{"compound": "formation of [Sn(NH2OH)(H2O)4]²⁺ from [Sn(H2O)5]²⁺ and NH2OH in aqueous solution with release of H2O", "system": "ligand, in any protonation state: hydroxylamine", "method": "ωB97M-V/SMD//B3LYP-D4 with 12 explicit outer waters plus a DLPNO-CCSD(T) correction found without them", "remark": "the same calculation in ωB97M-V/SMD missed its lab check; the method's mean absolute error on like measurements is 2.3 log units", "log stability constant (log₁₀ K) at 25 °C": 1.0}
{"compound": "anatase TiO2 co-doped with 1 Sc and 1 Sb on Ti sites per 16 formula units", "system": "lowest-energy config. found, stress = 0, SG Pm, ideal anatase axes a ≤ b", "method": "GGA-PBEsol", "remark": "not checked against measurements; includes local shifts around the defects", "average Ti polar off-centering along a [angstrom]": 0.000, "mean polar displacement Δ_Ti along b [angstrom]": 0.004, "average Ti polar off-centering along c [angstrom]": 0.004}
{"compound": "reaction MoCp2Cl2* → MoCpCl2* + (Cp)* on Mo(110) precovered with 6.8 Cl per nm²", "system": "A = 1.75 nm²", "method": "rev-vdW-DF2", "remark": "this method missed its lab check on clean surfaces' barriers; the path may rise further; any barrier to entering the layer is left out; only an estimate, as no saddle converged", "TS energy vs. gas-phase reactant [eV]": -0.17}
{"compound": "added carbon atom in amorphous WN", "system": "in a single cell, at the maximum saddle of the easiest endless path, nearby N 1.81, W 2.02, W 2.06, W 2.08, W 2.14, W 2.28 Å, excluding zero-point vibrations", "method": "RPBE on rescaled r²SCAN geometries", "remark": "not checked against measurements; a most stable site has a host atom moved to another place, and a lower one may have been missed; an unconverged hop may be higher; for H in metallic glasses such barriers are mostly above the measured ones; a learned potential made the glass", "diffusivity activation energy (E_a) [eV]": 3.20}